A neutral Sb vacancy defect (v(Sb)) (site 1 of 3) in InGa5As3Sb3 [No. 25] (24-atom cell, from the pure elements) was studied in PET-OMAD-S (machine-learned potential), where its defect formation enthalpy ΔH_f equals 1.77 eV.
The (010) surface of Pb4SnS2Se3 [No. 8] (4.2 Å film) was studied in DFT-HSE06, where its VBM depth below vacuum equals 5.01 eV.
A Ba dopant on a La site (Ba(La)) (next to 2 Ge and 1 In) in La4InGe [No. 11] (1 in 16) was studied in DFT-PBEsol, where its N(E) within ~0.4 eV of E_F equals 1.127 states/eV per atom.
Within DFT-r2SCAN, LaYPdCu [No. 216] (remark: doubtful) is found to have an average Fermi velocity of 4.312 10⁵ m/s.
Within DFT-PBEsol, ScHfZnIn [No. 99] is found to have an E_f of -0.31 eV per atom.
A Nb dopant on a Ta site (Nb(Ta)) in Ta2W3C5 [No. 187] (12.5% Nb) was studied in DFT-PBEsol, where its N(E) within ~0.4 eV of E_F equals 0.415 states/eV per atom.
Within DFT-PBEsol, a (110)-oriented slab of Sc3AuAl2 (about 10 Å thick) is found to have a unit-cell edge length a of 4.801 Å, a unit-cell edge length b of 9.826 Å, an average distance from each atom to its closest neighbor of 2.840 Å and a z_max − z_min of the atomic positions of 7.684 Å.
A N dopant on a C site (N(C)) in γ-MoC [No. 187] (1 in 18) was studied in DFT-PBEsol, where its N(E) within ~0.4 eV of E_F equals 0.200 states/eV per atom.
Within DFT-HSE06, a neutral Nb vacancy in TiNbAl2 [P4/mmm] (32-atom cell, from the pure elements) (remark: doubtful: it includes the strain energy of another functional's geometry) is found to have a defect formation enthalpy ΔH_f of 1.93 eV.
A neutral W vacancy defect (v(W)) (next to 8 W) in TaW5Mo2 [No. 139] (32-atom cell, from the pure elements) was studied in DFT-PBEsol, where its defect formation enthalpy ΔH_f equals 4.24 eV.
A neutral interstitial Ar atom (Ar(i)) in LaRhGa6 [No. 123] (32-atom cell, from the pure elements) was studied in DFT-PBEsol, where its defect formation enthalpy ΔH_f equals 5.54 eV.
Within DFT-r2SCAN, BaCaAg2Te2F2 [P4mm] is found to have an atomic volume of 23.0 Å³ per atom.